Calculated properties

1. 4H-SiC (P6₃mc, #186), (V_C + P_C) complex, 4H polytype, charge 0, spin 1/2, on the hexagonal site of C and the quasi-cubic site of C, about Cs symmetry, nucleus: C with 4 Si at 1.87 to 1.95 Å, 3.58 Å from the atom with the most spin, mean of 2 alike: HSE (remark: this charge is never the stable one) principal ¹³C hyperfine coupling constant of smallest magnitude 19.2 MHz, ¹³C hyperfine tensor eigenvalue with the second-largest absolute value 19.5 MHz, ¹³C hyperfine tensor eigenvalue with the largest absolute value 29.0 MHz, core polarisation term of the ¹³C isotropic HFCC -3.01 MHz
2. diamond (C), N_C, charge 0, spin 1/2, about C3v symmetry, nucleus: C with 4 C at 1.53 to 1.54 Å, 3.73 Å from the atom with the most spin, mean of 3 alike: HSE principal ¹³C hyperfine coupling constant of smallest magnitude 10.6 MHz, ¹³C hyperfine tensor eigenvalue with the second-largest absolute value 10.8 MHz, ¹³C hyperfine tensor eigenvalue with the largest absolute value 14.0 MHz, core polarisation term of the ¹³C isotropic HFCC -0.68 MHz